Calculations on the etch step (*Si)SiCl3 + *Ge-Cl → *Si-*Ge + SiCl4(g) (SiCl4 leaving, with a neighbour's Cl; once the site has reacted with 2 Cl2) on Si$_{0.5}$Ge$_{0.5}$(100)(2×1) with one Cl per dimer atom (1.22 nm^2 surface supercell) with transition-state theory on r2SCAN+rVV10 (remark: this method missed its lab check on barriers; includes the strain of a crowded layer; one random arrangement of the alloy) yield a log10 of the rate constant for crossing the barrier (in s⁻¹) at 25 °C of 4.1, a log10 of the rate constant for crossing the barrier (in s⁻¹) at 250 °C of 8.0 and a log10 of the rate constant for crossing the barrier (in s⁻¹) at 600 °C of 10.0. Calculations on the reaction O-H* + O-Ru(C5H5)* → (O)2Ru* + CpH (later ligand exchange; following O-H* + RuCp2 → O-Ru(C5H5)* + CpH; the grafted Ru is bonded to one O and one OH of the surface) on amorphous SiO$_2$ with a surface OH concentration of 4.1 per nm² (periodic surface cell, 1.45 nm²) with transition-state theory on r2SCAN+rVV10 (remark: this method missed its lab check on barriers; a spin crossing wasn't calculated; may be largely strain; one patch of a glass that a learned potential made; the products lie above the transition state) yield a log10 of the rate constant in s⁻¹ at 100 °C of 0.3, a log10 of the rate constant in s⁻¹ at 200 °C of 2.9, a log10 of the rate constant in s⁻¹ at 300 °C of 4.7 and a log10 of the rate constant in s⁻¹ at 400 °C of 5.9. With transition-state theory on HSE06-D3(BJ)//r2SCAN+rVV10 with a ωB97M-V cluster correction, we obtain for the reaction Si-H* + SiH3(NSi2H6) → Si-SiH3* + disilazane (ligand exchange on a hydrogen-ended surface) on (2×1) dimer reconstruction of silicon (100) bearing one chemisorbed hydrogen atom on each dimer atom (slab area 1.18 nm² per cell) (remark: not checked against measurements) a common logarithm of the rate coefficient in s⁻¹ for reaction from the adsorbed state at T = 300 °C of -4.1 and a common logarithm of the rate coefficient in s⁻¹ for reaction from the adsorbed state at T = 400 °C of -1.7.